DFT results

Calculations on neutral C at an interstitial site in cubic WPt12 intermetallic (No. 204) (26-atom supercell) with DFT (PBEsol) yield a D(E) averaged from about 0.4 eV below to about 0.4 eV above EF of 0.968 states/eV per atom.
With DFT (PBEsol), we obtain for a neutral Rh vacancy (4-fold site) in tetragonal rhodium nickel sulfide Rh5NiS8 (No. 119) (28-atom supercell) a D(E) averaged from about 0.4 eV below to about 0.4 eV above EF of 0.643 states/eV per atom.